Simulation summary

1. gas-phase reaction Al(CH3)3 + Si(OH)(OSiH3)3 → Al(OSi(OSiH3)3)(CH3)2 + CH4, second reactant: a molecular model of a lone silanol; surface modeled: silica: ωB97M-V//ωB97X-D3(BJ) Eckart tunneling coefficient of the highest-lying transition state at 100 °C 1, Eckart tunneling coefficient of the highest-lying transition state at 200 °C 1, Eckart tunneling coefficient of the highest-lying transition state at 300 °C 1, Eckart tunneling coefficient of the highest-lying transition state at 400 °C 1
2. the gas-phase insertion SiF4 + SiH2 → SiH2FSiF3: ωB97M-V//ωB97X-D3(BJ) Eckart tunneling coefficient of the highest-lying transition state at 100 °C 1, Eckart tunneling coefficient of the highest-lying transition state at 200 °C 1, Eckart tunneling coefficient of the highest-lying transition state at 300 °C 1, Eckart tunneling coefficient of the highest-lying transition state at 400 °C 1